DFT results

compound & space group & case & theory & mean distance from S to its 3 nearest neighbours [Å] & mean distance from Te to its 3 nearest neighbours [Å] \\
\hline
SnGe$_{3}$TeSe$_{2}$S & Pm & 2 + 2 superlattice & rev-vdW-DF2 & 2.548 & 2.830 \\